Computed values

Q: What does r2SCAN give for the intrinsic-type stacking fault on the (111) plane of Si (No. 227) (with 2×10²⁰ free electrons per cm³) (remark: not checked against measurements)?
A: The fault energy is 56.9 mJ/m².